GGA-PBEsol gives a (100)-oriented FrLiHgSe$_2$ surface (I$\bar{4}$m2) (6.6 Å thick) a calculated direct gap E$_g$,dir of 1.036 eV.
HSE06 hybrid DFT predicts that the (100) surface of Ba2OHI (C2/m) (18.2 Å film) has a calculated direct gap E$_g$,dir of 4.067 eV.
DFT-LDA gives SrTaF$_7$ (P2$_1$/m) a calculated direct gap E$_g$,dir of 5.709 eV.
HSE06+D3(BJ) predicts that a nanosheet of ordered MoSSe$_{0.5}$Te$_{0.5}$ (Pm) (1L) has a calculated direct gap E$_g$,dir of 1.846 eV.
SG4 gives a (100) film of SrZn2As2 (about 8 Å thick (on the ordered crystal's own axes)) (remark: doubtful: the gap is so narrow that the bands may be crossed or inverted) a calculated direct gap E$_g$,dir of 0.126 eV.
HSE06 hybrid DFT gives a (100)-oriented TaAsO$_5$ surface (P4/n) (10.0 Å thick) a calculated direct gap E$_g$,dir of 4.172 eV.
HSE06 hybrid DFT predicts that Cs2ThI6 (No. 164) has a calculated direct gap E$_g$,dir of 4.068 eV and a m$_h$* (harmonic average over directions) of 1.155 m_e.
HSE06 hybrid DFT gives a (010)-oriented HgGeSe surface (P2$_1$/m) (4.0 Å thick) a calculated direct gap E$_g$,dir of 1.728 eV.